DFT results

| crystal | space group | system | functional | remark | result |
|---|---|---|---|---|---|
| glassy Ga2O3 | - | O atom (bonded to 4 Ga; 3.46 Å from the defect) at interstitial H (charge -1; as H on metal; nearest metals Ga at 1.6 Å, Ga at 1.8 Å, Ga at 2.8 Å, Ga at 2.9 Å and Ga at 3.0 Å) | r2SCAN | such values missed their lab check; a learned potential made the glass; usually not the lowest form at this charge | quadrupole coupling C_Q of ¹⁷O 3.29 MHz; field-gradient asymmetry η 0.74 |
| Ge dangling bond (backed by two Ge and one O) with added O near the interface of GeO2 on Ge(001) | - | 0.8 Å into the Ge from interface 1 | TASK | one site in one model; a metastable level in HSE06; a lower structure may be missing; the passivant also bonds to other atoms; includes a wider rearrangement of the stack; the same calculation in HSE06 missed its lab check | transition level above valence band of Ge (+1/0) 0.00 eV |
| elementary step cyclo[CH(SiH3)CHCHCHCH]_ads → Cp_ads + SiH3_ads at the silicon-terminated Mo5Si3(110) surface | - | - | optB88-vdW//rev-vdW-DF2 | the same calculation in rev-vdW-DF2 missed its lab check; it probably has a faster way to split | activation barrier from the adsorbed reactant 1.17 eV; energy of the transition state relative to the gas-phase reactant -0.47 eV |
| non-crystalline In–Ga–Zn oxide with [In]:[Ga]:[Zn] = 2:3:1 | - | O atom (bonded to 1 In and 2 Ga; 3.50 Å from the defect) at an O vacancy holding one H (charge +1; as H on metal; the missing O was bonded to 2 Ga and 1 Zn; nearest metals Ga at 1.7 Å, Ga at 1.7 Å, Zn at 2.6 Å, Ga at 3.5 Å and Zn at 3.5 Å) | r2SCAN | such values missed their lab check; a learned potential made the glass; includes a lasting rearrangement of the glass | quadrupole coupling C_Q of ¹⁷O -3.71 MHz; field-gradient asymmetry η 0.79 |
| BN | F-43m | chromium-for-boron substitution, charge -2, spin 5/2, about Td symmetry, nucleus: B with 4 N at 1.48 to 1.59 Å, 2.58 Å from the atom with the most spin, mean of 12 alike | PBEsol on HSE06 geometries | - | isotropic ¹¹B hyperfine coupling a 2.24 MHz; axial ¹¹B hyperfine coupling b (A∥ = a + 2b) 1.03 MHz; quadrupole coupling eQVzz/h of ¹¹B -0.68 MHz; net spin on the atom (in its Voronoi cell) 0.040 electrons |
| HfZrO4 | Pc | fluorine-for-oxygen substitution, on the O site with 1 Hf + 2 Zr neighbours at a mean 2.11 Å, net spin 1 μB at charge 0 and 0 μB at charge -1 | DD-r²SCAN | - | transition level above valence band (0/-1) 5.81 eV; transition level below conduction band (0/-1) 0.52 eV |
| ZrC | Fm-3m | interstitial B, most stable site, B next to 3 C and 1 Zr, B taken from α-rhombohedral B | PBEsol on rescaled r²SCAN geometries | not checked against measurements | solution energy (without zero-point energy) 2.38 eV |
| V_O in a-In-Ga-Sn-O (In:Ga:Sn = 1:1:1) | - | Fermi level at the conduction band minimum, against ½O2 | r2SCAN | a learned potential made the glass; not checked against measurements | standard deviation over sites of the formation energy (charge +2) 0.73 eV |
| bare (0001)-oriented cobalt surface | - | ordered monolayer of the thiol C11H25NS (R-SH → RS* + ½ H2, R = 11-aminoundecyl), 4.76 molecules per nm², 1 per cell | rev-vdW-DF2 | this kind of calculation missed its lab check; such changes were mostly too negative | change in work function on coating -1.85 eV |
| alpha-quartz SiO2 | P3221 | Al on Si's site next to Sn on Si's site, charge 0, C1 symmetry | r2SCAN | - | mean distance from Al to 3 O neighbours (for the defect's Al) 1.719 Å; net spin moment 1 μB |
| wurtzite ZnO | P63mc | diffusion of interstitial sulfur, path: the lowest for long-range travel, charge 0 | HSE06 | a rival form or path lies close; not checked against measurements | migration volume (positive if pressure raises the barrier) -0.2 Å³; slope of the migration barrier with tensile biaxial strain in the (001) plane -23 meV/%; slope of the migration barrier with tensile strain under uniaxial stress along [100] (minimum over orientations) -29 meV/%; slope of the migration barrier with tensile strain under uniaxial stress along [100] (maximum over orientations) 39 meV/% |
| cation–anion co-doped tetragonal ZrO2 (P42/nmc) with Al on 6.25% of cation sites and Cl on 3.12% of anion sites | - | stress-free, one quasi-random Zr30Al2O62Cl2 cell | r2SCAN | not checked against measurements | shortest edge of the pseudocubic cell 5.111 Å; middle edge of the pseudocubic cell 5.115 Å; longest edge of the pseudocubic cell 5.277 Å |